Calculations on N at the O position (N_O) (next to 2 Al, 1 Ga and 1 Zn) in rhombohedral Al3 Ga1 O8 Zn2 [R-3m, no. 166] (1 in 16) with GGA-PBEsol yield a lattice parameter a of 5.747 angstrom, a lattice constant c of 14.33 angstrom, an average distance from the impurity site to the 4 nearest atoms of 1.947 angstrom and a change in average atomic volume of 0.472 %.

With GGA-PBE, we obtain for MgLaAuAl [F-43m] a lattice parameter a of 7.194 angstrom.

With GGA-PBEsol, we obtain for tetragonal Ge1 N4 Si2 [I-42d, no. 122] a lattice parameter a of 6.543 angstrom, a lattice constant c of 6.635 angstrom, a D_calc of 4.322 g/cm³, an average nearest-neighbor distance ⟨dNN⟩ of 1.759 angstrom and an average distance between Ge and its 4 nearest neighbours of 1.850 angstrom.

Measurements on BaCl2 (P-62m) find a = 8.113, c = 4.675 Å (hexagonal). Measurements on BaCl2 (orthorhombic, Pnma) find a density of 3.86 g/cm³ (298 K). Calculations on Fe2P-type barium chloride with GGA-PBEsol yield a lattice parameter a of 7.978 angstrom, a lattice constant c of 4.582 angstrom, a D_calc of 4.107 g/cm³, an average nearest-neighbor distance ⟨dNN⟩ of 3.108 angstrom and a shortest interatomic distance d_min of 3.014 angstrom.